First-principles data

Crystal  Symmetry  Case  Functional  Result  observed
rock-salt lead telluride  Fm-3m  temperature: 300  r²SCAN+rVV10  LTC in the direction of easiest heat flow at room temperature from the phonon Boltzmann equation at the r2SCAN level 1.77 W/m·K; isotope-pure κ_ph at room temperature, averaged over directions (BTE, r2SCAN) 1.77 W/m·K; τ_4ph⁻¹/τ_tot⁻¹ for heat-carrying modes (r2SCAN-BTE, T = 300 K) 20 %; r2SCAN BTE mean free path Λ_50 at 50% thermal conductivity accumulation at room temperature 4.8 nm; κ_L along a at room temperature (BTE, r2SCAN) 1.77 W/m·K; b-axis lattice thermal conductivity at room temperature from the Boltzmann transport equation with r2SCAN 1.77 W/m·K  thermal conductivity 2.3 W/(m K) (NaCl type, 298 K, approximate)
orthorhombic PrAcO2Te  Pmmn  -  r2SCAN meta-GGA  LTC in the direction of easiest heat flow at room temperature from the phonon Boltzmann equation at the r2SCAN level 8.73 W/m·K; r2SCAN BTE mean free path Λ_50 at 50% thermal conductivity accumulation at room temperature 23.4 nm; isotope-pure κ_ph at room temperature, averaged over directions (BTE, r2SCAN) 5.61 W/m·K; τ_4ph⁻¹/τ_tot⁻¹ for heat-carrying modes (r2SCAN-BTE, T = 300 K) 12 %  -
tetragonal CuBe2BS4  P-421m  temperature: 300  r2SCAN meta-GGA  LTC in the direction of easiest heat flow at room temperature from the phonon Boltzmann equation at the r2SCAN level 14.75 W/m·K; isotope-pure κ_ph at room temperature, averaged over directions (BTE, r2SCAN) 14.71 W/m·K; τ_4ph⁻¹/τ_tot⁻¹ for heat-carrying modes (r2SCAN-BTE, T = 300 K) 5 %; r2SCAN BTE mean free path Λ_50 at 50% thermal conductivity accumulation at room temperature 243.9 nm  -
BaAl2Si2O8  R-3  temperature: 300  r2SCAN meta-GGA  LTC in the direction of easiest heat flow at room temperature from the phonon Boltzmann equation at the r2SCAN level 8.00 W/m·K; isotope-pure κ_ph at room temperature, averaged over directions (BTE, r2SCAN) 6.30 W/m·K; τ_4ph⁻¹/τ_tot⁻¹ for heat-carrying modes (r2SCAN-BTE, T = 300 K) 9 %; r2SCAN BTE mean free path Λ_50 at 50% thermal conductivity accumulation at room temperature 10.7 nm  -